DFT results

At the GGA-PBEsol level, SnPbF4 in C222_1 (biaxial ε∥ = +2%, (010) plane) shows an energy relative to the unstrained structure of 3.354 meV atom⁻¹ and an average in-plane normal stress (+ tensile, − compressive) of 1.581 GPa.
According to GGA-PBEsol, Ge5Si in P3m1 (+1.5% biaxial strain in the (11-20) plane) has an energy relative to the unstrained structure of 5.100 meV atom⁻¹ and an average in-plane normal stress (+ tensile, − compressive) of 2.363 GPa.
At the PET-OMat-S (machine-learned potential) level, Fe4HfSc in F-43m (biaxial ε∥ = +1.5%, (110) plane) shows an energy relative to the unstrained structure of 4.585 meV atom⁻¹ and an average in-plane normal stress (+ tensile, − compressive) of 3.538 GPa.
At the SevenNet-0 (machine-learned potential) level, SiC3 in R3m (biaxial ε∥ = +1.5%, (0001) plane) shows an energy relative to the unstrained structure of 7.420 meV atom⁻¹ and an average in-plane normal stress (+ tensile, − compressive) of 9.662 GPa.
At the PBE+D3 level, Cd2SeTe in P3m1 (-1.6% biaxial strain in the (0001) plane) shows an energy relative to the unstrained structure of 3.693 meV atom⁻¹ and an average in-plane normal stress (+ tensile, − compressive) of -1.159 GPa.
According to CHGNet 0.3.0+D3(BJ) (machine-learned potential), ordered In0.625Sc0.375N in Cmm2 (biaxial ε∥ = +1.5%, (010) plane) has an energy relative to the unstrained structure of 2.597 meV atom⁻¹ and an average in-plane normal stress (+ tensile, − compressive) of 1.869 GPa.
At the LDA level, VTl3Se4 in I-43m (biaxially strained by -4.5% in the (001) plane, cell otherwise fixed) shows an energy relative to the unstrained structure of 30.56 meV atom⁻¹ and an average in-plane normal stress (+ tensile, − compressive) of -4.491 GPa.
At the MACE-MPA-0 (machine-learned potential) level, Al4ZnMnTe8 in C2 (biaxial ε∥ = -1%, (001) plane) shows an energy relative to the unstrained structure of 1.123 meV atom⁻¹ and an average in-plane normal stress (+ tensile, − compressive) of -0.569 GPa.
According to Tersoff (force field), 24R-SiC in R3m (biaxial ε∥ = +1%, (0001) plane) has an energy relative to the unstrained structure of 3.753 meV atom⁻¹ and an average in-plane normal stress (+ tensile, − compressive) of 5.702 GPa.
At the GFN1-xTB (tight binding) level, Ga5AlP6 in Cm (biaxial ε∥ = +1%, (100) plane) shows an energy relative to the unstrained structure of 2.048 meV atom⁻¹ and an average in-plane normal stress (+ tensile, − compressive) of 1.452 GPa.
According to GGA-PBE, SnCs4S4 in P-43m (+0.75% [110] uniaxial strain) has an energy relative to the unstrained structure of 0.061 meV atom⁻¹ and a σ (uniaxial, tension positive) of 0.087 GPa.
According to MACE-MPA-0 (machine-learned potential), gamma AlTi (biaxial ε∥ = -2.4%, (100) plane) has an energy relative to the unstrained structure of 15.19 meV atom⁻¹ and an average in-plane normal stress (+ tensile, − compressive) of -6.391 GPa.
According to GGA-PBEsol, Si2GeN4 in P1 (+1% strain along [010], no Poisson relaxation) has an energy relative to the unstrained structure of 1.216 meV atom⁻¹ and a σ (uniaxial, tension positive) of 3.486 GPa.
At the SevenNet-0 (machine-learned potential) level, tetragonal rutile VO2 (biaxial ε∥ = -0.8%, (100) plane) shows an energy relative to the unstrained structure of 1.886 meV atom⁻¹ and an average in-plane normal stress (+ tensile, − compressive) of -1.305 GPa.
At the PET-OMAD-S (machine-learned potential) level, Ti3WC4 in R-3m (biaxial ε∥ = -0.8%, (10-10) plane) shows an energy relative to the unstrained structure of 2.110 meV atom⁻¹ and an average in-plane normal stress (+ tensile, − compressive) of -4.295 GPa.
At the rigid-ion Morse (force field) level, GeSi2O6 in C2 (biaxial ε∥ = -1%, (001) plane) shows an energy relative to the unstrained structure of 0.638 meV atom⁻¹ and an average in-plane normal stress (+ tensile, − compressive) of -0.760 GPa.